First-principles data

Within HISS, an O vacancy with 2 N in place of 2 O beside it near the interface of amorphous Al2O3 on β-Ga2O3(-201) (1.1 Å from interface 1 on the amorphous Al$_{2}$O$_{3}$ side) (remark: one site in one model; shallow levels aren't counted; involves a charge at which two N have bonded as N2 or its anion; the defect moves or rebonds away from this site; includes a wider rearrangement of the stack; a more oxidized form may be more stable) is found to have a preferred charge state for Fermi level at VBM (β-Ga$_{2}$O$_{3}$) of 4 e and a most stable charge state q with Fermi level at the conduction-band minimum of β-Ga$_{2}$O$_{3}$ of 0.00 e.